diamond cubic silicon, Be substitutional, charge -1, spin 1/2, about C3v symmetry, nucleus: Si with 3 Si at 2.36 Å and 1 Be at 2.37 Å, with the most spin by HSE06 (remark: probably depends on the cell's size) => net spin on the atom (in its Voronoi cell) 0.208 electrons, net s spin on the atom (in its PAW sphere) 0.014 electrons, net p spin on the atom (in its PAW sphere) 0.089 electrons, net d spin on the atom (in its PAW sphere) 0.001 electrons